DFT results

At the GGA-PBE level, a neutral Al vacancy (site 2 of 3) in Al2O3 (R-3) (40-atom cell) shows a net magnetic moment of the simulation cell (spin only) of 3 Bohr magnetons and a max. atomic spin moment ms of 0.260 Bohr magnetons.
At the r²SCAN+rVV10 level, trigonal WMoN2 (P3m1) shows a density of electronic states g(E) within roughly 0.4 eV on either side of the Fermi level of 0.349 states/eV per atom.
According to GGA-PBEsol, the (110) surface of fcc Ca (Fm-3m) (13.5 Å film) (remark: doubtful) has a ⟨dNN⟩ of 3.791 Å and a minimum distance between any two atoms of 3.770 Å.
At the r²SCAN+rVV10 level, the (010) facet of monoclinic Sn2GeSi (Cm) (11.0 Å film) shows a computed VBM–CBM gap of 0.0 eV.
At the r2SCAN meta-GGA level, orthorhombic ZrMoWN3 (Cmc2_1) shows a mean interatomic distance between tungsten and its 6 nearest neighbouring atoms of 2.228 Å.
At the HSE06@PBE level, Sn(Bi) (site 3 of 3) in rhombohedral Bi3AlO6 (R3) (1 in 9) shows a computed maximum gap around the Fermi energy of 1.329 eV, a computed energy separation between the highest filled and lowest empty states of 0.985 eV, a net magnetic moment of the simulation cell (spin only) of 1 Bohr magnetons and a max. atomic spin moment ms of 0.194 Bohr magnetons.
At the r²SCAN+rVV10 level, Cd(Te) (q = 0) (site 2 of 3) in monoclinic CdZnSeTe (Cm) (24-atom cell, from the pure elements) shows a formation energy of 3.0 eV.
At the DFT-LDA level, Zr substituting for Hf (3-fold site) in Hf8C5 (R-3m) (1 in 16) shows a density of electronic states g(E) within roughly 0.4 eV on either side of the Fermi level of 0.415 states/eV per atom.
At the r2SCAN meta-GGA level, rhombohedral NaLiTaVO6 (R3) shows a computed VBM–CBM gap of 2.5 eV.
At the RPBE+D3 level, a 2D sheet of tetragonal silicon disulfide (SiS2) (P4_2/nmc) (4 layers) (remark: doubtful) shows a harmonic mean of the directional hole effective masses of 0.648 m_0.
According to HSE06@PBE, the (101) facet of tetragonal bismuth oxyselenide (Bi2O2Se) (I4/mmm) (11.1 Å film) has a computed min. direct gap of 2.199 eV.
According to r2SCAN meta-GGA, Sc6YGaN8 (P-1) has an average volume per atom of 12 Å^3/atom.